Computed values

Crystal  System  Functional  Remark  Hafnium 4f7/2 core-electron binding energy shift (ΔCEBE) from the same level in the substrate [eV]
hydroxylated m-HfO2(-111) with terminal and bridging OH coverages of 2.3 and 2.3 nm⁻²  surface Hf atom (bonded to 6 O, and to O of the adsorbate; 1.9 Å below the adsorbate-free surface's top heavy atom; one of 2 alike) beside the adsorbed product of the step W(CO)6 → W(CO)5* + CO, coverage 0.76 per nm²  HSE06 ΔSCF on r2SCAN+rVV10 geometries  its lab check passed, but had no case like this; the product may have lower forms; less sure for a transition metal in a compound  0.19